First-principles data

## W4VNb3Zr4 (P2/m)
PBEsol results
electronic density of states near the Fermi level (within about 0.4 eV): 1.061 states/eV per atom
G_Hill: 59.88 GPa
Young's modulus (Voigt–Reuss–Hill average): 162.3 GPa
Γ-point frequency of the computational cell's topmost phonon branch: 311.8 1/cm
ΔH_mix relative to ZrNbW (Imma) and ZrVW (Imma): 2.33 meV/atom
ν_VRH: 0.355

## GaIn2Y6P3 (C2/m), +1% (010) biaxial strain
HSE06 results
electronic density of states near the Fermi level (within about 0.4 eV): 0.379 states/eV per atom
E(ε) − E(0): 2.139 meV/atom
avg. in-plane stress (+ = tension): 1.279 GPa

## CaRhN (P42/mmc)
MS-B86bl results
electronic density of states near the Fermi level (within about 0.4 eV): 0.428 states/eV per atom

## Cu3Co6Nb2Ta (Immm)
LDA results
electronic density of states near the Fermi level (within about 0.4 eV): 0.577 states/eV per atom

## Co5Ta3 (Cmmm)
HSE06 results
electronic density of states near the Fermi level (within about 0.4 eV): 0.437 states/eV per atom
Γ-point frequency of the computational cell's topmost phonon branch: 259.5 1/cm

## Ti2BaAs2O (P4/mmm)
HSE06 results
electronic density of states near the Fermi level (within about 0.4 eV): 0.365 states/eV per atom

## Rh2RuSc3 (P-3m1)
LDA results
electronic density of states near the Fermi level (within about 0.4 eV): 0.364 states/eV per atom
ΔH_mix relative to ScRh (Pm-3m) and ScRu (Pm-3m): -34.62 meV/atom

## Ag2Sc3In (P4/mmm)
PBEsol+SOC results
electronic density of states near the Fermi level (within about 0.4 eV): 0.956 states/eV per atom

## Ta5WC6 (C222)
MGGAC results
electronic density of states near the Fermi level (within about 0.4 eV): 0.369 states/eV per atom

## Al2ZrZn3Ir6 (Immm)
r²SCAN results
electronic density of states near the Fermi level (within about 0.4 eV): 0.218 states/eV per atom

## ordered Ti2Sn0.5Ge0.5AsTe2 (I-42m), pressure: 6 GPa
r²SCAN+D3(BJ) results
electronic density of states near the Fermi level (within about 0.4 eV): 0.449 states/eV per atom

## NiCoAs (P4/nmm)
PBEsol results
remark: doubtful: the average over energy may be far from the value at the Fermi level itself, and can even change the other way
electronic density of states near the Fermi level (within about 0.4 eV): 0.615 states/eV per atom

## CuS (P63mc), +2.4% biaxial strain in the (0001) plane
OFR2 results
electronic density of states near the Fermi level (within about 0.4 eV): 0.830 states/eV per atom

## AlCa3O (Pm-3m)
HSE06 results
electronic density of states near the Fermi level (within about 0.4 eV): 0.453 states/eV per atom

## Ga5Sb3N6As2 (P3m1)
r²SCAN results
remark: doubtful: this method may have relaxed the cell to another structure than the given one
electronic density of states near the Fermi level (within about 0.4 eV): 0.206 states/eV per atom

## Au2Ag8InSb (C2/m), at 5 GPa
PBEsol results
remark: doubtful
electronic density of states near the Fermi level (within about 0.4 eV): 0.239 states/eV per atom

## CuLiNi4 (P2/m)
PBEsol results
electronic density of states near the Fermi level (within about 0.4 eV): 1.222 states/eV per atom
spin polarization near the Fermi level: -42.01 %
Γ-point frequency of the computational cell's topmost phonon branch: 523.1 1/cm
largest atomic spin magnetic moment: 0.431 μ_B
ΔH_mix relative to Ni2Cu (P-3m1) and Ni2Li (P-3m1): -22.62 meV/atom

## ordered CoPt4Zn0.5Cd0.5 (I4/mmm), pressure: 10 GPa
rev-vdW-DF2 results
electronic density of states near the Fermi level (within about 0.4 eV): 0.839 states/eV per atom
spin polarization near the Fermi level: -24.52 %
largest atomic spin magnetic moment: 1.899 μ_B

## La3P2 (C2/m)
HSE12 results
electronic density of states near the Fermi level (within about 0.4 eV): 0.478 states/eV per atom

## YTiBr6 (R3)
r²SCAN results
remark: doubtful: the run may have ended in a false, metastable or unconverged electronic or spin state
electronic density of states near the Fermi level (within about 0.4 eV): 0.361 states/eV per atom
spin polarization near the Fermi level: 99.97 %

## IrMnMoSi (Imm2)
vdW-DF-C09 results
electronic density of states near the Fermi level (within about 0.4 eV): 0.392 states/eV per atom
spin polarization near the Fermi level: 29.04 %
largest atomic spin magnetic moment: 2.466 μ_B

## CdNSe3 (R-3)
HISS results
electronic density of states near the Fermi level (within about 0.4 eV): 0.147 states/eV per atom

## MoZr5N6 (P-3m1)
HISS results
electronic density of states near the Fermi level (within about 0.4 eV): 0.353 states/eV per atom

## AuCoCaGe2 (F222)
r²SCAN results
electronic density of states near the Fermi level (within about 0.4 eV): 0.418 states/eV per atom
spin polarization near the Fermi level: -13.11 %
largest atomic spin magnetic moment: 1.660 μ_B